Simulation summary

1. tetragonal CdKP (P4/nmm, No. 129): PET-OMat-S+D3(BJ) (machine-learned potential) c44 13.24 GPa, Poisson's ratio (Voigt–Reuss–Hill average) 0.273, polycrystalline longitudinal sound velocity 3.844 km s⁻¹, isotropic aggregate VS 2.149 km s⁻¹, Debye temperature derived from elastic moduli 243.8 K
2. tetragonal ordered K1.5Na0.5Te (P-4m2, No. 115): SevenNet-0 (machine-learned potential) c44 2.98 GPa, Poisson's ratio (Voigt–Reuss–Hill average) 0.367, polycrystalline longitudinal sound velocity 2.792 km s⁻¹, isotropic aggregate VS 1.282 km s⁻¹, Debye temperature derived from elastic moduli 122.3 K